Simulation summary

AlGaIn2O6 (space group P-6m2) by DD-r2SCANH with spin-orbit coupling → computed band gap 4.76 eV
pyrite-type ZnS2 by r2SCAN → E_f -0.51 eV per atom
WK2P2 (space group Ibam) by r2SCAN+rVV10 → E_f -0.47 eV per atom
KAsBr6 (space group R-3) by r2SCAN+rVV10 → crystal density 4.13 g/cm³, signed distance to the hull of all other phases (positive above) 110 meV/atom, cohesive energy 2.26 eV per atom
NbSnS2 (space group P63/mmc) by r2SCAN → optical transmission window width above the lowest-energy plasmon 0.00 eV, photon-energy span of the hyperbolic band 0.68 eV, CIELAB chroma C*ab 8, L* 68, CIELAB a* 7, color coordinate b* -4
Ir2CaP2 (space group P3221) by Boltzmann equation in r2SCAN → average lattice thermal conductivity at 300 K (r2SCAN) 4.91 W/(m K)
Ta2SnNaS4 (space group P3m1) by PBEsol → room-temperature resistivity 41.2 μΩ-cm
PtLi2P (space group F-43m) by PBEsol → E_f -0.69 eV per atom